{"formula": "Sr2Mg3O5", "sg": "Immm", "case": "+1.6% uniaxial strain along [001], other dimensions held", "xc": "HSE06", "lowest optical phonon at the zone centre (negative if imaginary) [cm⁻¹]": -99.90}
{"formula": "trigonal Hg1 Mg1 S4 Zn2", "sg": "P3m1, #156", "xc": "r2SCAN", "remark": "without LO-TO splitting", "highest zone-center phonon [cm-1]": 386}
{"formula": "CdNiSnSe4", "sg": "I-4", "xc": "r2SCAN", "remark": "not the ground state", "magnetic moment [μB/atom]": 0.29}
{"formula": "tetragonal Se2 Te1 Zn3", "sg": "I-4m2, #119", "xc": "HSE06@PBE", "calculated smallest direct gap [eV]": 1.992}
{"formula": "trigonal Ag2 Fr1 Rb1 Te2", "sg": "P-3m1, #164", "case": "external pressure of 4.5 GPa", "xc": "r2SCAN", "remark": "without LO-TO splitting", "highest zone-center phonon [cm-1]": 158}
{"formula": "monoclinic Ca2 S5 W1", "sg": "C2, #5", "xc": "PBEsol", "remark": "without LO-TO splitting", "highest zone-center phonon [cm-1]": 465}
{"formula": "tetragonal Ag1 Cu1 Mg6", "sg": "I4/mmm, #139", "xc": "BLYP", "formation energy [eV/atom]": -0.11}
{"formula": "HfZrMoTe6", "sg": "P3m1", "xc": "HSE06", "remark": "doubtful: the run may have ended in a false, metastable or unconverged electronic or spin state", "density of states within about 0.2 eV of the Fermi level [states/eV per atom]": 0.227}